1. (10-10)-oriented AcAl3 surface in P6_3/mmc: r2SCAN surface energy 0.9 J/m2
2. (001)-oriented NiAl2O surface in P-4m2: r2SCAN surface energy 0.1 J/m2
3. Ir6BeGa4Al in C2/m, (11-1) surface: r2SCAN surface energy 1.8 J/m2
4. (001)-oriented Ba4Tb8Rh14Ir9 surface in P2/m, differently terminated: r2SCAN surface energy 0.5 J/m2
5. (100)-oriented Ti8N7 surface in Fm-3m: r2SCAN surface energy 1.6 J/m2
6. (101)-oriented Be13Al2Si13P28 surface in P1: r2SCAN (remark: may be polar) surface energy 1.2 J/m2
7. Cs3PS4 in Pnma, (111) surface: r2SCAN surface energy 0.2 J/m2
8. (013)-oriented Th2MoTc2CoSi4 surface in Ibam: r2SCAN surface energy 1.7 J/m2
9. (010)-oriented Si4O5(PO4)2 surface in P1: r2SCAN+rVV10 surface energy 0.5 J/m2
10. (10-11)-oriented K4Bi3SbO12 surface in R3: r2SCAN (remark: may be polar) surface energy 0.8 J/m2
11. (11-1)-oriented Na2Li2Sr2CaSi2N6 surface in Cm: r2SCAN (remark: may be polar) surface energy 0.8 J/m2
12. (110)-oriented BaSc3O5 surface in Cmcm: r2SCAN surface energy 0.8 J/m2
13. (20-21)-oriented Ru2B surface in P-6m2: r2SCAN surface energy 2.9 J/m2
14. (001)-oriented Mg3Zn5Hf4O16 surface in P2: r2SCAN surface energy 1.3 J/m2
15. Mn3Pt7Au2 in C2221, (001) surface: r2SCAN surface energy 1.6 J/m2
16. (001)-oriented CaBeI4 surface in P2_1/c: r2SCAN+rVV10 surface energy 0.2 J/m2